Calculated properties

We ran DFT-PBEsol on BaPtP (P213) and found that its density is 8.77 g/cm³ and its states at Fermi level is 0.34 per eV per atom.
When Cs2InNbS4 (I-42m) is calculated with r²SCAN+rVV10, the density is 3.86 g/cm³, the energy above competing phases is 134 meV/atom and the cohesive energy is 4.12 eV/atom.
When CsTiTcAs2 (I-4m2) is calculated with DFT-r2SCAN, the density is 5.70 g/cm³, the energy above competing phases is 127 meV/atom, the cohesive energy is 4.08 eV/atom and the states at Fermi level is 0.67 per eV per atom.
When La5ScAl2 (Amm2) is calculated with DFT-PBEsol, the density is 5.93 g/cm³ and the states at Fermi level is 1.33 per eV per atom.
When YTa2H6 (I4/mmm) is calculated with DFT-PBEsol, the density is 9.83 g/cm³ and the states at Fermi level is 0.26 per eV per atom.
When Ca2H2Te (P-3m1) is calculated with DFT-r2SCAN, the density is 3.27 g/cm³, the energy above competing phases is 101 meV/atom and the cohesive energy is 3.29 eV/atom.
As measured, Ni2MnGa (Fm-3m) has a density of 8.13 g/cm³ (single crystal). We ran DFT-r2SCAN on Ni2MnGa (I4/mmm) and found that its density is 8.38 g/cm³, its energy above competing phases is -38 meV/atom, its cohesive energy is 4.23 eV/atom and its states at Fermi level is 0.35 per eV per atom.
When CdH (F-43m) is calculated with DFT-r2SCAN, the density is 6.41 g/cm³, the cohesive energy is 1.18 eV/atom and the states at Fermi level is 0.427 per eV per atom.
When HoNiSi3 (Cmmm) is calculated with DFT-r2SCAN, the density is 6.37 g/cm³, the energy above competing phases is -15 meV/atom and the states at Fermi level is 0.22 per eV per atom.
When AlSiSe3 (R-3) is calculated with r²SCAN+rVV10, the density is 4.29 g/cm³, the energy above competing phases is -6 meV/atom and the cohesive energy is 4.06 eV/atom.
When half-Heusler LiInGe (F-43m) is calculated with DFT-r2SCAN, the density is 5.12 g/cm³, the energy above competing phases is -71 meV/atom, the cohesive energy is 2.95 eV/atom and the states at Fermi level is 0.00 per eV per atom.
We ran DFT-r2SCAN on ScRh4Ir (C2/m) and found that its density is 12.41 g/cm³, its energy above competing phases is 15 meV/atom, its cohesive energy is 5.95 eV/atom and its states at Fermi level is 0.77 per eV per atom.
When BaRuHgGe (P4/nmm) is calculated with DFT-PBEsol, the density is 8.25 g/cm³ and the states at Fermi level is 0.44 per eV per atom.
We ran DFT-r2SCAN on Zr4InC2S (P-6m2) and found that its density is 6.56 g/cm³, its energy above competing phases is -4 meV/atom, its cohesive energy is 6.61 eV/atom and its states at Fermi level is 0.21 per eV per atom.
When AsO2 (C2/c) is calculated with DFT-r2SCAN, the density is 5.67 g/cm³, the energy above competing phases is 96 meV/atom and the cohesive energy is 3.99 eV/atom.
We ran DFT-PBEsol on Lu3Pd3SbAs2 (P-62m) and found that its density is 10.99 g/cm³ and its states at Fermi level is 0.14 per eV per atom.
In the lab, Nb2GeC (P63/mmc) shows a density of 7.7 g/cm³ (theoretical density from lattice parameters). When Nb2GeC MAX phase (P6_3/mmc) is calculated with DFT-r2SCAN, the density is 7.82 g/cm³, the energy above competing phases is -13 meV/atom, the cohesive energy is 6.69 eV/atom and the states at Fermi level is 0.33 per eV per atom.
We ran DFT-r2SCAN on Rb4MgMoN4 (I222) and found that its density is 4.13 g/cm³, its energy above competing phases is 76 meV/atom and its cohesive energy is 3.38 eV/atom.
We ran r²SCAN+rVV10 on Cs2In2Sb2O7 (P-3m1) and found that its density is 4.70 g/cm³, its energy above competing phases is 107 meV/atom and its cohesive energy is 4.15 eV/atom.
When ZrTaTc2 (Fm-3m) is calculated with DFT-r2SCAN, the density is 11.65 g/cm³, the energy above competing phases is 4 meV/atom, the cohesive energy is 7.04 eV/atom and the states at Fermi level is 0.77 per eV per atom.
We ran DFT-r2SCAN on In(SH)S (Pmn21) and found that its density is 3.77 g/cm³, its energy above competing phases is 11 meV/atom and its cohesive energy is 3.19 eV/atom.
We ran DFT-r2SCAN on LiCo2O4H (P-3m1) and found that its density is 5.09 g/cm³ and its cohesive energy is 4.59 eV/atom.
When MgAl2Cl6 (R-3) is calculated with DFT-r2SCAN, the density is 2.00 g/cm³, the energy above competing phases is 60 meV/atom and the cohesive energy is 3.57 eV/atom.
In experiments on NbBO4 (zircon type, I41/amd), the density is 5.27 g/cm³ (X-ray density). We ran DFT-r2SCAN on NbBO4 (I4_1/a) and found that its density is 5.68 g/cm³ and its cohesive energy is 6.60 eV/atom.
When BeB2C (R-3m) is calculated with DFT-r2SCAN, the density is 2.22 g/cm³, the energy above competing phases is 900 meV/atom, the cohesive energy is 5.24 eV/atom and the states at Fermi level is 0.29 per eV per atom.
When TaV2Os (Fm-3m) is calculated with DFT-r2SCAN, the density is 13.72 g/cm³, the energy above competing phases is 88 meV/atom, the cohesive energy is 6.67 eV/atom and the states at Fermi level is 0.43 per eV per atom.
We ran r²SCAN+rVV10 on Ge3(PO4)Cl3 (R3) and found that its density is 3.04 g/cm³, its energy above competing phases is 58 meV/atom and its cohesive energy is 4.31 eV/atom.
We ran r²SCAN+rVV10 on YSeS (P2_1/c) and found that its density is 5.19 g/cm³, its energy above competing phases is 27 meV/atom, its cohesive energy is 5.31 eV/atom and its states at Fermi level is 0.08 per eV per atom.
When Hf2Zr2B2Cl3 (P-3m1) is calculated with r²SCAN+rVV10, the density is 6.83 g/cm³, the cohesive energy is 6.05 eV/atom and the states at Fermi level is 0.318 per eV per atom.
When Mg6PtAl2 (P-62m) is calculated with DFT-r2SCAN, the density is 3.77 g/cm³, the energy above competing phases is 102 meV/atom, the cohesive energy is 2.82 eV/atom and the states at Fermi level is 0.36 per eV per atom.
As measured, Li2SnO3 (C2/c) has a density of 4.98 g/cm³ (β, single crystal, X-ray density, X-ray diffraction). We ran DFT-r2SCAN on monoclinic Li2SnO3 (C2/c) and found that its density is 5.03 g/cm³, its energy above competing phases is -45 meV/atom and its cohesive energy is 4.55 eV/atom.
We ran DFT-r2SCAN on CsTaWN4 (P31c) and found that its density is 6.11 g/cm³ and its cohesive energy is 5.99 eV/atom.